- Nb₈Au [I4/mmm, no. 139], (001)-plane biaxial strain: -1%: HSE06 DOS near E_F (about ±0.2 eV) 0.714 states/eV per atom, strain energy 3.011 meV atom⁻¹, ⟨σ_∥⟩ (tension positive) -2.752 GPa
- Zr₂OsSi₂ [C2/m, no. 12], at the lattice parameters of Zr₂FeSi₂: HSE03 DOS near E_F (about ±0.2 eV) 0.297 states/eV per atom
- Ir3AgCu2 [P3m1], +1% biaxial strain in the (10-10) plane: TPSS DOS near E_F (about ±0.2 eV) 0.834 states/eV per atom
- HfTaNbWC4 [Cm], -1.5% uniaxial strain along [001], other dimensions held: PBEsol DOS near E_F (about ±0.2 eV) 0.304 states/eV per atom, strain energy 4.832 meV atom⁻¹, σ (uniaxial, tension positive) -9.529 GPa